Calculated properties

Within CCSD(T)//ωB97X-D3(BJ), the gas-phase dissociative electron attachment e⁻ + NbCl4(NCO) → NbCl4 + NCO⁻ (remark: not checked against measurements; some of this molecule's thresholds have a large triples correction) is found to have a minimum energy thermochemically required for the reaction at 0 K of -0.36 eV.